Computed values

Calculations on gaseous RhFCl (name: chlorofluororhodium) with binary-encounter-Bethe (BEB) theory on Hartree-Fock orbitals with an ωB97M-V threshold (remark: not checked against measurements; Hartree-Fock's electronic state may differ from DFT's) yield a peak total electron-impact ionisation cross-section of 8.56 Å² and an electron energy at the ionization cross section maximum of 86 eV.